Calculated properties

Compound  Symmetry  Case  Theory  Remark  Result
VW3  Cmmm  (010) surface, 8.9 Å film  DFT (LDA)  -  average DOS within approximately ±0.2 eV of the Fermi level 0.792 states/eV per atom
MgBC(11-20) surface  P-6m2  10.0 Å film  PBEsol+D3(BJ)  -  average DOS within approximately ±0.2 eV of the Fermi level 0.200 states/eV per atom
ZrCuSiAs(100) surface  P4/nmm  3.7 Å film  DFT (PBE)  -  average DOS within approximately ±0.2 eV of the Fermi level 0.555 states/eV per atom
Pt2SnSi  Pmn2_1  -  DFT (r2SCAN)  -  average DOS within approximately ±0.2 eV of the Fermi level 0.265 states/eV per atom
MnPdGe  P-62m  (10-10) surface, 4.0 Å film  DFT (PBE)  -  average DOS within approximately ±0.2 eV of the Fermi level 0.586 states/eV per atom; near-EF spin polarization -36.29 %; largest on-site spin moment 3.698 Bohr magnetons
rutile-type ruthenium dioxide  -  -  DFT (PBE)  -  average DOS within approximately ±0.2 eV of the Fermi level 0.554 states/eV per atom
Hf3TiN2(010) surface  Amm2  15.0 Å film  revPBE  -  average DOS within approximately ±0.2 eV of the Fermi level 0.692 states/eV per atom
HfZrSe3Te  Pm  two-dimensional (2D) nanosheet, 1 layer  PBE+D3(BJ)  doubtful  average DOS within approximately ±0.2 eV of the Fermi level 0.131 states/eV per atom